Calculated properties

Within harmonic transition-state theory on optB88-vdW//rev-vdW-DF2, the reaction Ru(cymene)(chd)* → Ru(cyclo[C(C(CH3)2)CHCHC(CH3)CHCH])(chd)* + H* on Ru(0001) (chd: 1,3-cyclohexadiene, cymene: p-cymene) (remark: the same calculation in rev-vdW-DF2 missed its lab check on barriers) is found to have a log₁₀ of the forward rate constant kf (s⁻¹) at 200 °C of 10.5, a log₁₀ of the forward rate constant kf (s⁻¹) at 300 °C of 10.9, a log₁₀ of the forward rate constant kf (s⁻¹) at 400 °C of 11.3 and a log₁₀ of the surface reaction probability per collision from the gas phase at 300 °C of 0.0.

Within harmonic transition-state theory on r2SCAN+rVV10//rev-vdW-DF2, the step in which adsorbed MoO2Br2 and adsorbed Al react to give adsorbed MoO2Br and adsorbed AlBr on Mo(110) (remark: the same calculation in rev-vdW-DF2 missed its lab check on barriers; close to its periodic image, so may depend on the cell's size) is found to have a lg(kf/s⁻¹) at 200 °C, site-normalised, unit coverages of 1.7, a lg(kf/s⁻¹) at 300 °C, site-normalised, unit coverages of 3.6, a lg(kf/s⁻¹) at 400 °C, site-normalised, unit coverages of 5.0 and a log10 of the reverse reaction rate per site in s⁻¹ at unit coverages and 300 °C of 5.8.